Calculated properties

formula & symmetry & system & functional & electronic density of states near the Fermi level (within about 0.4 eV) [states/eV per atom] \\
\hline
ruthenium oxide & No. 205 & substitutional phosphorus impurity at the ruthenium site (P_Ru), 1 of 8 replaced & DFT-r2SCAN & 0.586 \\
Ta4GaB & No. 124 & - & DFT-HSE06 & 0.383 \\
Ni2AgAl3 & No. 156 & neutral aluminum vacancy (V_Al) (site 2 of 3), periodic cell with 24 atoms & optB86b-vdW & 0.555 \\
ordered Hf0.5Zr0.5CuSn2 & No. 99 & - & DFT-HSE06 & 0.344 \\